DFT results

[r²SCAN+rVV10] β-ZrF4(100) with one added ZrF4 unit, reaction Zr* + F* + H2(g) → ZrH* + HF(g) at the added Zr atom (originally bonded to 6 F), 1.54 nm² cell (remark: not checked against measurements): reaction energy of the ligand's uptake = 2.30 eV